DFT results

Calculations on the (10-10) face of K<sub>2</sub>ZrSi<sub>3</sub>O<sub>9</sub> in P6<sub>3</sub>/m with r2SCAN yield a surface energy γ of 0.85 J m⁻².